Computed values

When Zr2SrBaO6 (Pmm2, no. 25) ([010] axis strained uniaxially by -1.5%) is calculated with MACE-MPA-0 (machine-learned potential), the strain energy per atom is 2.674 meV/atom and the uniaxial stress σ (positive in tension) is -3.763 GPa.
We ran SevenNet-l3i5 (machine-learned potential) on SnPbSSe (Pmm2, no. 25) (under +1.5% shear between [010] and [100]) and found that its strain energy per atom is 0.227 meV/atom and its shear stress is 0.174 GPa.
When AlScO3 (Cm, no. 8) (-2% isotropic strain within the (100) plane) is calculated with rigid-ion Morse (force field), the strain energy per atom is 5.354 meV/atom and the half-trace of the in-plane stress tensor (compression negative) is -3.890 GPa.
When InGa4AlAs6 (P3m1) (-0.5% uniaxial strain along [0001]) is calculated with PBEsol, the strain energy per atom is 0.266 meV/atom and the uniaxial stress σ (positive in tension) is -0.670 GPa.
When Al2InN3 (P3m1, no. 156) (+3% strain along the [11-20] axis, no transverse cell relaxation) is calculated with PET-OMat-S (machine-learned potential), the strain energy per atom is 9.803 meV/atom and the uniaxial stress σ (positive in tension) is 8.216 GPa.
We ran PET-MAD-S 1.6 (machine-learned potential) on ScInAg2O4 (P-3m1, no. 164) (+1% isotropic strain within the (0001) plane) and found that its strain energy per atom is 1.900 meV/atom and its half-trace of the in-plane stress tensor (compression negative) is 2.107 GPa.
When Ga4TeSe2S (P3m1, no. 156) (+1.5% isotropic strain within the (0001) plane) is calculated with PBE+D3(BJ), the strain energy per atom is 3.320 meV/atom and the half-trace of the in-plane stress tensor (compression negative) is 1.468 GPa.
We ran PBEsol on ordered In0.5Ga0.5Sb (P3m1, no. 156) (-1% isotropic strain within the (10-10) plane) and found that its strain energy per atom is 1.961 meV/atom and its half-trace of the in-plane stress tensor (compression negative) is -0.966 GPa.